formula  symmetry  case  theory  remark  integrated p spin density inside the atomic PAW sphere [electrons]
hexagonal gallium nitride  -  Mn_Ga–Si_Ga complex, charge 0, spin 5/2, about Cs symmetry, nucleus: N with 3 Ga at 1.90 to 1.91 Å and 1 Mn at 2.07 Å, 2.07 Å from the atom with the most spin, mean of 2 alike  DFT-HSE06  -  0.019
wurtzite AlN  P63mc  Be on Al's site next to Ge on Al's site, charge +1, spin 1/2, about C1 symmetry, nucleus: N with 4 Al at 1.89 to 1.90 Å, 2.88 Å from the atom with the most spin  DFT-HSE06  -  0.032
zircon-type hafnium silicate  -  Co_Hf center, charge -3, spin 1, about C2v symmetry, nucleus: O with 1 Si at 1.59 Å, 1 Hf at 2.11 Å and 1 Co at 2.27 Å, 2.27 Å from the atom with the most spin, mean of 2 alike  DFT-HSE06  -  0.005
hexagonal boron nitride  -  Mg_B–O_N complex, at the measured lattice, charge +1, spin 1/2, about Cs symmetry, nucleus: N with 3 B at 1.44 to 1.45 Å, 2.43 Å from the atom with the most spin, mean of 2 alike, the higher in isotropic coupling's size of 2 such  DFT-HSE06  -  0.021
IGZO  P2/m  Mn_Ga center, Ga and Zn ordered in rows, charge -1, spin 5/2, about Cs symmetry, nucleus: O with 1 Mn at 2.08 Å and 3 In at 2.15 to 2.18 Å, 2.08 Å from the atom with the most spin  DFT-HSE06  -  0.021
alpha-quartz germania  P3_121  N_O–N_O complex, charge -1, spin 1/2, about C1 symmetry, nucleus: N with 2 Ge at 1.75 Å, part of the defect, 2.83 Å from the atom with the most spin  DFT-HSE06  this charge is never the stable one  0.065
baddeleyite (zirconium dioxide)  -  Ru_Zr center, charge +2, spin 1, about C1 symmetry, nucleus: O with 1 Ru at 2.03 Å and 3 Zr at 2.23 to 2.40 Å, 2.03 Å from the atom with the most spin  DFT-HSE06  the ground state is unsure  0.058
sapphire (aluminum oxide)  -  Zn_Al–H_i complex, charge +1, spin 1/2, about C1 symmetry, nucleus: O with 3 Al at 1.87 to 1.90 Å and 1 Zn at 2.23 Å, 2.63 Å from the atom with the most spin  DFT-HSE06  -  0.033
HfZrO4  Pc  La on Hf's site next to Ta on Hf's site, polar orthorhombic phase, Hf and Zr in alternate (001) planes, charge +1, spin 1/2, about C1 symmetry, nucleus: O with 1 O at 2.08 Å, 2 Hf at 2.21 to 2.25 Å and 2 Zr at 2.22 to 2.33 Å, 2.08 Å from the atom with the most spin  DFT-HSE06  a lower, rearranged state exists  0.347
cubic yttria  Ia-3  Sb_Y center, charge -3, spin 1/2, on the Y site with 6 O at a mean 2.28 Å, about C2 symmetry, nucleus: O with 4 Y at 2.19 to 2.33 Å, 3.73 Å from the atom with the most spin, mean of 2 alike  DFT-HSE06  this charge is never the stable one  0.019
MgO  Fm-3m  Au on Mg's site, charge +2, spin 1/2, about D4h symmetry, nucleus: O with 1 Au at 2.02 Å and 5 Mg at 2.15 to 2.26 Å, 2.02 Å from the atom with the most spin, mean of 4 alike  DFT-HSE06  -  0.022
tetragonal STO  I4/mcm  Mo_Ti center, charge -1, spin 3/2, about C4h symmetry, nucleus: O with 1 Ti at 1.88 Å, 1 Mo at 2.02 Å and 4 Sr at 2.78 to 2.80 Å, 2.02 Å from the atom with the most spin, mean of 6 alike  DFT-HSE06  some of the distortion may be the host's own  -0.004
m-hafnia  -  Nb_Hf–N_i complex, charge +1, spin 1/2, about C1 symmetry, nucleus: O with 2 Hf at 2.06 Å and 1 Nb at 2.10 Å, 2.6 Å from the atom with the most spin  DFT-HSE06  this charge is never the stable one  0.021
hexagonal lanthana  P-3m1  Ge_La–Si_La complex, charge -1, spin 1/2, about C1 symmetry, nucleus: O with 3 La at 2.24 to 2.32 Å, 3.15 Å from the atom with the most spin  DFT-HSE06  this charge is never the stable one  0.011
c-indium(III) oxide  -  N_i center, charge +2, spin 1/2, about C1 symmetry, nucleus: N with 2 O at 1.34 Å and 1 In at 2.29 Å, part of the defect and with the most spin  DFT-HSE06  -  0.464
anatase titanium dioxide  -  N_O–Y_Ti complex, charge +1, spin 1/2, about Cs symmetry, nucleus: O with 1 N at 1.34 Å and 3 Ti at 2.03 to 2.66 Å, 1.34 Å from the atom with the most spin  DFT-HSE06  -  0.240